DFT results

tetragonal La₃CuGa₂ [No. 123] by PET-OMat-S (machine-learned potential) -> highest zone-centre vibration of the computed cell 158.4 cm⁻¹
orthorhombic AgSbS [No. 31] by PBEsol+SOC -> density of states within about 0.2 eV of the Fermi level 0.330 states/eV per atom